First-principles data

| compound | space group | functional | computed direct band gap [eV] |
|---|---|---|---|
| monoclinic CdTl2O2Cl4 | Cm, monoclinic | HSE | 2.05 |